DFT results

Formula & Space group & System & Method & Remark & Result \\
\hline
cubic Sc2O3 & Ia-3 & La on Sc's site, on the 8a site with 6 O neighbours at a mean 2.12 Å & DD-RSH-CAM & - & 0–0 transition energy for electron capture starting from charge state +1 5.87 eV; dFC (electron capture, initial charge state +1) 1.58 eV; mean phonon energy Eph for capture of an electron by the +1 charge state 58 meV; Huang–Rhys factor S (lower bound, electron capture, q = +1) 27.2; classical barrier for nonradiative electron capture in the +1 charge state 2.92 eV; free-to-bound emission peak (radiative electron capture, initial q = +1) 4.29 eV \\
substitutional Si at a site 2.5 Å below the Cu(110) surface & - & - & r2SCAN+rVV10 on rescaled rev-vdW-DF2 geometries & the same calculation in rev-vdW-DF2 missed its lab check on pure metals & energy to replace one copper atom with silicon using the elemental solids as reservoirs -0.28 eV; energy of segregation from the corresponding site 3.7 Å deep to this site (negative if favorable) 0.01 eV \\
Ga2O3 in the amorphous state & - & Ga atom (neighbours O at 1.85, 1.88, 1.90 and 1.96 Å; nearest metal Ga at 2.99 Å; 3.76 Å from the defect) at an O vacancy (charge +1; the missing O was bonded to 3 Ga; nearest metals Ga at 1.7 Å, Ga at 1.7 Å, Ga at 1.8 Å, Ga at 3.7 Å and Ga at 3.7 Å) & LAK on r2SCAN geometries & a learned potential made the glass; this form is never the stable one in HSE06 & l = 0 component of the spin population in the atom's PAW augmentation sphere 0.005 electrons; p-electron spin moment of the atom within its PAW sphere 0.005 electrons; atomic d spin population ρd within the PAW radius 0.001 electrons \\
overlayer of SiH on Si-terminated HfSi(210) (b < c < a setting) & - & lateral cell area: 1.07 nm² & optB88-vdW//rev-vdW-DF2 & not checked against measurements & E_f per adsorbate at 14.0 nm⁻² (average, referenced to SiH4(g) and H2(g)) -0.10 eV; E_f per adsorbate at 15.0 nm⁻² (average, referenced to SiH4(g) and H2(g)) -0.02 eV \\
Ge(100)-(2×1), with one H on each dimer atom & - & band of the Hf-N stretch of N bonded to two C and Hf (mixed with the rock of CH3 bonded to C; the higher in wavenumber of 2 such; one mode per cell) at the reacting site after the step Ge-H* + Hf(NEtMe)4 → Ge-Hf(NEtMe)3* + HNEtMe, 1.3 nm² cell & PBEsol & the product may have lower forms & wave number (harmonic) 565 cm⁻¹ \\
gas-phase dissociative electron attachment e⁻ + InMe2(SiH3) → InMe(SiH3)⁻ + CH3 & - & - & ωB97M-V//ωB97X-D3(BJ) & not checked against measurements & 0 K thermochemical threshold energy 1.07 eV \\
cubic diamond (carbon) & - & Zn_C, ground-state structure at each charge state q & HSE06 & - & charge-state -2 relaxation volume, Fermi level pinned to the valence band edge 10.5 Å³; relaxation volume in charge state -2 with the Fermi level at the conduction band minimum 8.8 Å³; strain derivative of the defect formation energy, dE_f/dε, for biaxial tension in the (001) plane, q = -2, EF at the VBM -544 meV/%; strain coefficient of the formation energy for uniaxial stress along [110], tension positive, charge state q = -2, EF = VBM -269 meV/% \\
silicon & Fd-3m & ordered alloy with O substituting for 1 of 16 Si atoms, [111] tensile test of neutral orthorhombic Imm2 Si15O, all but the axial stress relaxed & r2SCAN & the cell distorts with no load, and only one orientation of that was followed & lateral strain normal to both the tensile axis and [01-1] at 1% elongation -0.2 %; lateral strain normal to both the tensile axis and [01-1] at 2.5% elongation -0.4 %; lateral strain normal to both the tensile axis and [01-1] at 5% elongation -0.8 %; lateral strain normal to both the tensile axis and [01-1] at 7.5% elongation -1.1 %; lateral strain normal to both the tensile axis and [01-1] at 10% elongation -1.3 %; lateral strain normal to both the tensile axis and [01-1] at 12.5% elongation -1.5 % \\
non-crystalline In–Ga–Zn oxide with [In]:[Ga]:[Zn] = 2:1:2 & - & Zn atom (neighbours O at 1.90, 2.01 and 2.03 Å; H at 1.57 Å; nearest metal Zn at 2.79 Å; 1.57 Å from the defect) at an O vacancy holding one H (charge -1; as H on metal; the missing O was bonded to 1 In, 1 Ga and 2 Zn; nearest metals Ga at 1.5 Å, In at 1.9 Å, Zn at 2.2 Å, In at 3.0 Å and In at 3.6 Å) & HSE06 ΔSCF on r2SCAN geometries & not checked against measurements; a learned potential made the glass; metals trap two of the electrons, and in HSE06 such forms are almost never as stable as charge +1; without the cell's charged background, about 0.2 eV higher per unit of positive charge & core-electron binding energy shift ΔCEBE of Zn 2p from the Zn mean in the defect-free film 0.18 eV \\
theta-aluminum oxide & C2/m & Ga hopping between interstitial positions, path: the lowest for long-range travel along one line, charge +1 & HSE06 & not checked against measurements & activation barrier for hopping 0.64 eV \\
V_O defect in the interface region of a-Al2O3 on a-In3GaZn2O8 & - & distance from interface 1 into the amorphous In3GaZn2O8: 2.6 Å & HSE06 & one site in one model; a metastable level; the glass itself may hold the carrier; the defect moves or rebonds away from this site; a lower structure may be missing; this method missed its lab check & (+2/+1) charge transition level above the VBM of amorphous In3GaZn2O8 2.20 eV \\
gallium(III) arsenide & - & Sb_Ga, q = +1, 1 unpaired spin, defect density 1e20 cm⁻³, without phonon-carrier scattering & PBEsol (partly with r2SCAN force constants) + T-matrix and Boltzmann transport & the same calculation in r2SCAN missed its lab check on dopants that give free carriers; the defect's scattering is probably a little low; leaves out scattering by the defect's spin or reorientation; from a small supercell, whose images affect the defect strongly & mean inverse phonon lifetime at 0.5 THz from defect-induced force-constant changes alone 0.18 ns⁻¹; mean inverse phonon lifetime at 1 THz from defect-induced force-constant changes alone 5.6 ns⁻¹; mean inverse phonon lifetime at 1.5 THz from defect-induced force-constant changes alone 120 ns⁻¹; mean inverse phonon lifetime at 2 THz from defect-induced force-constant changes alone 59 ns⁻¹; mean inverse phonon lifetime at 3 THz from defect-induced force-constant changes alone 34 ns⁻¹; mean inverse phonon lifetime at 4 THz from defect-induced force-constant changes alone 6.7 ns⁻¹ \\
the Σ83 (992)[1-10] symmetric tilt grain boundary in bcc W & - & - & r2SCAN & not checked against measurements & work of separation of the interface 5.07 J/m2 \\
single Br-for-Mo substitution 1.5 Å under the terminating Si plane of Mo3Si(110) & - & optimized geometry has Br off its nominal site & BEEF-vdW on rescaled rev-vdW-DF2 geometries & the same calculation in rev-vdW-DF2 missed its lab check on pure metals; metastable, as the impurity lies lower away from the site & Br_Mo defect formation energy with chemical potentials fixed by gas-phase HBr minus ½ H2 for Br and the elemental solid for Mo 2.09 eV; energy of segregation from the corresponding site 4.1 Å deep to this site (negative if favorable) -2.86 eV \\
monoclinic HfO2 & P21/c & Cr on Hf's site, charge 0, spin 1, about C1 symmetry, nucleus: O with 1 Cr at 2.06 Å and 3 Hf at 2.17 to 2.26 Å, 2.06 Å from the atom with the most spin & HSE06 & - & isotropic part of the ¹⁷O hyperfine tensor 1.34 MHz; oxygen-17 anisotropic hyperfine constant b, defined by A∥ = a + 2b 2.23 MHz; ¹⁷O NQCC -2.08 MHz; ηQ 0.49; spin-up minus spin-down electron count in the atom's Voronoi cell -0.015 electrons; local s-channel spin population (PAW-sphere projection) -0.001 electrons \\
gallium antimonide & - & F_Sb, neutral, off-site F, vacancy–interstitial-like, defect concentration 1×10²⁰ cm⁻³, 300 K, RTA & r2SCAN + T-matrix and Boltzmann transport & this method missed its lab check & phonon frequency f_50 at 50% of the accumulated κph 0.90 THz; phonon mean free path ℓ at which the normalised accumulated κ is 50% 360 nm \\
O_S defect in freestanding single-layer 2H-MoS2 at −2% biaxial strain & - & - & HSE06 & not checked against measurements & E_form (neutral) relative to the isolated O2 molecule and α-S -1.29 eV \\
bare W(110) versus amorphous SiO2 with 4.1 OH per nm² & - & initial uptake of WCl5 after the inhibitor (dimethylamino)trimethylsilane (100 Pa; a layer with a one-molecule gap in each cell wherever it stays), precursor at 10 Pa & transition-state theory on optB88-vdW//r2SCAN+rVV10 (no better than guessing on published processes) & r2SCAN+rVV10 missed its lab check on sticking probabilities; first steps on ideal surfaces, not a film's selectivity; one patch of a glass that a learned potential made; the slab has a lower form; this approach missed its lab check on selectivity; uptake on W(110) may be too high & log10 of the uptake rate ratio of W(110) to SiO2 at 250 °C 3.0 \\
non-crystalline In–Ga–Zn oxide with [In]:[Ga]:[Zn] = 5:1:3 & - & Zn atom (neighbours O at 1.97, 2.04, 2.06 and 2.25 Å; H at 1.66 Å; nearest metal Zn at 2.98 Å; 1.66 Å from the defect) at interstitial H (charge -1; as H on metal; nearest metals Zn at 1.7 Å, Ga at 1.7 Å, Zn at 2.8 Å, Zn at 2.9 Å and Ga at 3.1 Å) & r2SCAN ΔSCF & not checked against measurements; a learned potential made the glass; usually not the lowest form at this charge; includes a lasting rearrangement of the glass; without the cell's charged background, about 0.2 eV higher per unit of positive charge & core-electron binding energy shift ΔCEBE of Zn 2p from the Zn mean in the defect-free film -0.16 eV \\
aluminum substituted on the hafnium site at the 180° domain wall on (110) in ferroelectric Pca2_1 Hf0.5Zr0.5O2 & - & with the tetragonal pattern reversed and the polar layers in register, cations ordered in planes that alternate along c, charge -1, defect at (0, 0, 0) of the non-polar parent's cell, one defect per 74 Å² of wall & r2SCAN on r2SCAN+rVV10 geometries & not checked against measurements; uncorrected for its images' field, which can attract the wall & binding energy of the defect to the domain wall, positive for attraction 0.085 eV; magnitude of ΔE between the domains on either side of the wall 0.000 eV \\
amorphous GaZnO_x (Ga/Zn = 5/1) & - & O vacancy (charge +1; the missing O was bonded to 3 Ga; nearest metals Ga at 1.6 Å, Ga at 1.7 Å, Ga at 2.6 Å, Ga at 3.3 Å and Ga at 3.4 Å) & HSE06 & not checked against measurements; a learned potential made the glass; the structure isn't a minimum in HSE06 & energy relative to the average of the two neighboring charge states (positive if this form is never stable) 2.06 eV \\
In2O3 in the amorphous state & - & O atom (bonded to 3 In; 3.18 Å from the defect) at an O vacancy holding one H (charge -1; as H on metal; the missing O was bonded to 3 In; nearest metals In at 1.4 Å, In at 1.9 Å, In at 2.3 Å, In at 3.1 Å and In at 3.8 Å) & r2SCAN & such values missed their lab check; a learned potential made the glass; metals trap two of the electrons, and in HSE06 such forms are almost never as stable as charge +1 & C_Q (e²qQ/h) of ¹⁷O 4.50 MHz; asymmetry parameter η of the electric field gradient tensor 0.46 \\
gaseous Al(Si(OH)3)(CH3)2 & - & - & ωB97X-D3(BJ) & - & μ 1.31 D \\
Si0.5Ge0.5(100)-(2×1), with one H on each dimer atom & - & etch step (*Si)GeF3 + HF(g) → *SiH + GeF4(g) (HF breaking the last Ge-Si back bond; once the site has reacted with 2 HF), at a site where one Ge atom starts bonded to F at 1.72, F at 1.74, F at 1.74, Si at 2.39 Å, 1.22 nm² cell & RPBE//r2SCAN+rVV10 & not checked against measurements; one random arrangement of the alloy & adsorption energy E_ads prior to reaction, with negative values for exothermic adsorption -0.09 eV; energy of the separated products relative to the separated reactants -0.22 eV; energy of reaction from the isolated reactants to the adsorbed products, without desorption 0.05 eV; desorption energy (E_des) of the gas-phase product -0.26 eV \\
unsupported (011) nanosheet comprising 8 cationic layers of orthorhombic Pca21-ZrO2 & - & polar axis [001], (1×2) surface cell of 76 Å² with 3 × (OH⁻ adsorbed on the P+ surface, H⁺ on the P− surface) & r2SCAN+rVV10 & not checked against measurements; it may have no barrier to the lower form; only metastable & mean cation–O bond length for 2-coordinate O on the positively polarized surface 2.03 Å; average Bader charge on O atoms bonded to 2 cations at the positively polarized surface -1.30 e; mean cation–O bond length for 3-coordinate O on the positively polarized surface 2.13 Å; average Bader charge on O atoms bonded to 3 cations at the positively polarized surface -1.31 e; mean metal–OH distance for OH bonded to 1 metal atom at the positive polar face 1.96 Å; mean net charge from Bader analysis of OH with 1 cation neighbour on the polarisation's positive face -0.65 e \\
aqueous conversion of [Pb(C2H3N3)(H2O)5]²⁺ (distorted pentagonal pyramidal, singlet, ligand bound by 1 ring N, protonated at ring N) to [Pb(C2H3N3)(H2O)3]²⁺ (seesaw, singlet, ligand bound by 1 ring N, protonated at ring N) & - & balanced by liquid water; ligand, in any protonation state: 1,2,4-triazole & r2SCAN-D4/SMD//B3LYP-D4 with no outer waters & not checked against measurements & standard ΔG at 25 °C -4.9 kJ/mol \\
gas-phase dissociative electron attachment e⁻ + Hf(NHMe)(OMe)3 → Hf(NHMe)(OMe)2⁻ + OCH3 & - & - & r2SCAN-D4//ωB97X-D3(BJ) & not checked against measurements & 0 K thermochemical threshold energy 4.73 eV \\
gaseous BCl2(OiPr)⁺ & - & doublet, cation of: dichloro(isopropoxy)borane & ωB97X-D3(BJ) & - & B Hirshfeld charge 0.25 e; lowest Cl Hirshfeld atomic charge 0.03 e; most positive Cl net atomic charge by Hirshfeld partitioning 0.05 e; net Hirshfeld charge on the OiPr ligand 0.68 e; Hirshfeld spin population on the B atom 0.01; least positive Hirshfeld spin population of any chlorine atom 0.01 \\
F in place of one Ti atom 4.2 Å below the TiN(100) surface & - & optimized geometry has F off its nominal site & r2SCAN+rVV10 on rescaled rev-vdW-DF2 geometries & the same calculation in rev-vdW-DF2 missed its lab check on pure metals; run without spin, though it may be magnetic & F_Ti defect formation energy with chemical potentials fixed by gas-phase HF minus ½ H2 for F and the elemental solid for Ti 6.00 eV \\
tetragonal titanium aluminide & P4/mmm & freestanding nanowire (growth direction [001], diameter 0.78 nm), indices of the four-atom cell, 12 atoms per repeat, as Al6Ti6 & PBEsol on rescaled r2SCAN geometries & - & highest atom-resolved magnetic moment 1.01 μB; lowest signed atom-resolved magnetic moment (positive along the largest moment) -1.01 μB; sum of local magnetic moments per 12-atom cell 0.00 μB \\
substitutional Cl at a site 2.3 Å below the Pd(111) surface & - & - & r2SCAN+rVV10 on rescaled rev-vdW-DF2 geometries & the same calculation in rev-vdW-DF2 missed its lab check on pure metals & Cl_Pd defect formation energy with chemical potentials fixed by gas-phase HCl minus ½ H2 for Cl and the elemental solid for Pd 2.13 eV; energy of segregation from the corresponding site 4.5 Å deep to this site (negative if favorable) 0.01 eV \\
gas-phase ion-pair formation e⁻ + InMe(NMe2)2 → In(NMe2)2⁺ + CH3⁻ + e⁻ & - & - & ωB97M-V//ωB97X-D3(BJ) & not checked against measurements; a ground state's spin is unsure & 0 K thermochemical threshold energy 9.05 eV \\